Simulation summary

We ran HSE06 on Er on Pb's site in PbZrO3 in Pbam (on the 4h site with 8 O neighbours at a mean 2.73 Å) and found that its distance from the Er atom to its nearest neighbour, O (charge +1) is 2.31 Å, its displacement of the Er atom from the lattice site (charge +1) is 0.14 Å, its distance from the Er atom to its nearest neighbour, O (charge -1) is 2.24 Å and its displacement of the Er atom from the lattice site (charge -1) is 0.20 Å.